Computed values

Calculations on SrPd2Sn2 (space group P21/m) with r²SCAN yield a nearest-neighbour bond length d(Pd–Sn) of 2.66 angstrom and a nearest-neighbour bond length d(Sr–Pd) of 3.37 angstrom.
Calculations on U3Sb4 (space group I-43d) with r2SCAN+rVV10 yield an occupation n_6d per U atom of 2.7, an occupation n_5f per U atom of 3.0, a band center ε_5f − EF of occupied U states of -0.66 eV, an occupation n_5s per Sb atom of 1.4, a band center ε_5s − EF of occupied Sb states of -9.11 eV and an occupation n_5p per Sb atom of 3.3.
With r²SCAN, we obtain for CuPtY2 (space group Pmn2_1) a bulk elastic modulus of 92 GPa.
Calculations on Zn8CuCa3 (space group R3m) with r²SCAN yield a DOS at the Fermi level of 0.37 per eV per atom.
Calculations on Ni4NdB (space group P6/mmm) with r²SCAN yield a Drude plasma frequency of 3.48 eV, a root-mean-square Fermi velocity of 4.10 ×10⁵ m/s, a resistivity–mean free path product (ρλ) of 17.3 ×10⁻¹⁶ Ω m², a ħω_p,min of 2.59 eV, a maximum plasma frequency of 4.79 eV and a ρλ along the most favorable axis of 9.45 ×10⁻¹⁶ Ω m².
Calculations on Mg4Co2In5 (space group P2/m) with r²SCAN yield a logarithmic volume derivative of the magnetic moment of 0.77 and a bulk modulus of elasticity of 54.5 GPa.
With r2SCAN+rVV10, we obtain for VTe4 (space group P4/nbm) an atomic volume of 28 Å^3/atom.
With r2SCAN+rVV10, we obtain for C12H12CaN2O8 (space group P2_1/c) a mh at 4° to [001] of 9.5 m₀ and a hole effective mass at 4 degrees from the direction perpendicular to the bc plane of 22 m₀.
With r²SCAN, we obtain for CrMg6N5 (space group P6_3/mcm) a mean Bader charge on magnesium atoms of 1.68 e, a mean Bader charge on chromium atoms of 0.81 e and a mean Bader charge on nitrogen atoms of -2.18 e.
With r2SCAN+U, we obtain for Mn3ZnCaSi5O15 (space group P-1) a Vzz at the Ca nucleus of -3.01 ×10²¹ V/m², an asymmetry parameter of the electric field gradient at Ca of 0.58, a magnitude of CQ(Ca) of 2.97 MHz, a highest zero-field quadrupole resonance frequency of the Ca nuclei of 0.613 MHz, a Vzz at the Zn nucleus of 9.12 ×10²¹ V/m² and an asymmetry parameter of the electric field gradient at Zn of 0.49.
With r²SCAN, we obtain for Y3Si2 (space group P4/mbm) an interband part of Im ε(ω) at a photon energy of 3 eV of 10 and an interband part of Im ε(ω) at a photon energy of 5 eV of 9.2.
With r²SCAN, we obtain for Al3FeHf2 (space group P6_3/mmc) a (ρλ)_max (worst transport axis) of 39.1 ×10⁻¹⁶ Ω m².